Simulation summary

ordered Hf₀.₅Ti₀.₅N in P6̄m2, No. 187, (112̄0) facet, 9.2 Å thick / DFT-PBE / surface energy: 2.54 J/m²
nickel indium antimonide (Ni₃In₂Sb₂) in C2/m, No. 12, (001) facet, 5.0 Å thick / PET-OMat-S (machine-learned potential) / surface energy: 0.49 J/m²
ScAg2 in I4/mmm, (110) surface, 10.1 Å film / DFT-PBE / surface energy: 1.07 J/m²
gallium aluminum phosphide (Ga₂AlP₃) in Imm2, No. 44, (100) facet, 11.7 Å thick / DFT (LDA) (remark: doubtful: it includes the strain energy of another functional's geometry) / surface energy: 1.03 J/m²
rubidium bromide in Pm3̄m, No. 221, (110) facet, 22.4 Å thick / DFT-r2SCAN (remark: doubtful: it includes the strain energy of another functional's geometry) / surface energy: 0.17 J/m²
ordered Mg₀.₅Zn₀.₅O in Pmc2₁, No. 26, (010) facet, 11.2 Å thick / DFT-PBEsol / surface energy: 1.32 J/m²
yttrium protactinium oxide (YPaO₄) in I4₁/amd, No. 141, (110) facet, 5.7 Å thick / DFT-r2SCAN / surface energy: 1.45 J/m²
tetragonal BaFe2As2 in I4/mmm, (101) surface, 3.7 Å film / DFT-PBEsol (remark: doubtful) / surface energy: 1.28 J/m²